{"formula": "B4 Cr1 Tm1", "sg": "Pbam, orthorhombic", "xc": "r²SCAN", "electrons per atom (filled shells, Tm 5d)": 2.1, "band centre from the Fermi level (filled shells, Tm 5d) [eV]": -4.21, "electrons per atom (filled shells, Cr 3d)": 5.0, "band centre from the Fermi level (filled shells, Cr 3d) [eV]": -2.66, "electrons per atom (filled shells, B 2p)": 2.5, "band centre from the Fermi level (filled shells, B 2p) [eV]": -4.55}
{"formula": "In4 Ni1 Pd1", "sg": "I4/mcm, tetragonal", "xc": "r²SCAN", "electrons per atom (filled shells, In 5p)": 2.0, "band centre from the Fermi level (filled shells, In 5p) [eV]": -3.67}